First-principles data

compound; space group; system; method; remark; V/N [Å³/atom]
Cs₄H₂ClBr; P2/m; at 6 GPa; PBEsol; doubtful: it relaxed to a cell whose proportions differ from the given one's by over 8%; 27.4
Cu2ZnIn2Se3S2; Cm; -; LDA; -; 21.9